Simulation summary

Within DFT (PBEsol), MgCdHgSe3 [Cm] is found to have a calculated smallest direct gap of 0.563 eV. Within AM05, ordered Mg0.2Zn0.8S0.6Te0.4 [R3m] is found to have a calculated smallest direct gap of 0.355 eV.